First-principles data

W2Re2TeSSe6 (space group Pm) / DFT-LDA / density of electronic states g(E) within roughly 0.4 eV on either side of the Fermi level 0.381 states/eV per atom
ordered RbCd0.5Zn0.5Bi (space group P-6m2) / BEEF-vdW / B_0 17 GPa